Computed values

Task: estimate the r²SCAN result for Sr2ZnAsN [P21/m] (at 600 K).
Answer: upper cut-off frequency enclosing 50% of the integrated spectral thermal conductivity κ(ω) for 100 nm grains 63 cm⁻¹ and upper cut-off frequency enclosing 90% of the integrated spectral thermal conductivity κ(ω) for 100 nm grains 137 cm⁻¹

Q: What does r²SCAN give for O7SbY3 [P-1] (calculated at 600 K)?
A: The Λ_median of heat-carrying phonons is 24 nm, the median v_g (heat carriers) is 3.7 km/s and the median lifetime of the phonons responsible for heat conduction is 5.4 ps.

Task: estimate the r²SCAN result for SnP2Se6 [R3].
Answer: powder d_eff 38.8 pm/V, largest nonlinear optical coefficient d with fundamental and second harmonic polarised in the same direction 51.5 pm/V and nonlinear optical Miller delta δ_M 0.102 pm/V

Task: estimate the HSE06 + SOC result for free carriers (electrons) in O12Sc4Ti3 [P1].
Answer: Seebeck coefficient (1e+18 cm⁻³ doping, 600 K) -754 μV/K, Seebeck coefficient (1e+19 cm⁻³ doping, 600 K) -555 μV/K, Seebeck coefficient (1e+20 cm⁻³ doping, 600 K) -358 μV/K and Seebeck coefficient (1e+21 cm⁻³ doping, 600 K) -169 μV/K

Task: estimate the r2SCAN + SOC result for holes in AgSTl [Pnma] (remark: The undoped crystal's own electrons and holes change the coefficient by 10 μV/K or more up to 10¹⁸ per cm³ at 600 K and up to 10¹⁹ at 900 K, and the second set's often at heavier doping and lower temperature too. Those values, of which some even have their sign reversed, hang on the gap, and on giving electrons and holes the same relaxation time. r2SCAN usually makes a gap too narrow. HSE06 gives these bands a gap of 0.98 eV).
Answer: Seebeck coefficient (1e+18 cm⁻³ doping, 900 K) -5 μV/K, Seebeck coefficient (1e+19 cm⁻³ doping, 900 K) 370 μV/K, Seebeck coefficient (1e+20 cm⁻³ doping, 900 K) 283 μV/K and Seebeck coefficient (1e+21 cm⁻³ doping, 900 K) 124 μV/K

Task: estimate the r2SCAN + SOC result for holes in RhSbAs [P21/c] (remark: The undoped crystal's own electrons and holes change the coefficient by 10 μV/K or more up to 10¹⁹ per cm³ at 600 K and up to 10²⁰ at 900 K, and the second set's often at heavier doping and lower temperature too. Those values hang on the gap, and on giving electrons and holes the same relaxation time. r2SCAN usually makes a gap too narrow. HSE06 gives these bands a gap of 0.59 eV).
Answer: Seebeck coefficient (1e+18 cm⁻³ doping, 300 K) 551 μV/K, Seebeck coefficient (1e+19 cm⁻³ doping, 300 K) 356 μV/K, Seebeck coefficient (1e+20 cm⁻³ doping, 300 K) 180 μV/K and Seebeck coefficient (1e+21 cm⁻³ doping, 300 K) 60 μV/K

Task: estimate the r2SCAN + SOC result for holes in La3AgSnS7 [P63].
Answer: Seebeck coefficient (1e+18 cm⁻³ doping, 600 K) 677 μV/K, Seebeck coefficient (1e+19 cm⁻³ doping, 600 K) 479 μV/K, Seebeck coefficient (1e+20 cm⁻³ doping, 600 K) 284 μV/K and Seebeck coefficient (1e+21 cm⁻³ doping, 600 K) 105 μV/K

Task: estimate the r2SCAN+rVV10 result for Zn4(P2S6)3 [C2/m] (at 300 K).
Answer: upper cut-off frequency enclosing 50% of the integrated spectral thermal conductivity κ(ω) for 100 nm grains 35 cm⁻¹ and upper cut-off frequency enclosing 90% of the integrated spectral thermal conductivity κ(ω) for 100 nm grains 93 cm⁻¹

Q: What does r²SCAN give for Sn2Ta [Fddd] (remark: without LO-TO splitting)?
A: The highest phonon wavenumber at q = 0 (without LO–TO splitting) is 208 cm⁻¹.

Task: estimate the r²SCAN result for ZrCuSi2 [P4/nmm].
Answer: bulk resistivity at room temperature 23.0 micro-ohm cm

Task: estimate the HSE06 + SOC result for free carriers (electrons) in GeO6Sr2Zr [Fm-3m].
Answer: Seebeck coefficient (1e+18 cm⁻³ doping, 600 K) -685 μV/K, Seebeck coefficient (1e+19 cm⁻³ doping, 600 K) -487 μV/K, Seebeck coefficient (1e+20 cm⁻³ doping, 600 K) -294 μV/K and Seebeck coefficient (1e+21 cm⁻³ doping, 600 K) -128 μV/K

Task: estimate the HSE06 + SOC result for free carriers (electrons) in AlLa3MgS7 [P6_3].
Answer: maximum power factor per unit relaxation time (PF/τ) at 300 K 5.7 ×10¹⁰ W/(m K² s), maximum power factor per unit relaxation time (PF/τ) at 600 K 10 ×10¹⁰ W/(m K² s) and maximum power factor per unit relaxation time (PF/τ) at 900 K 13 ×10¹⁰ W/(m K² s)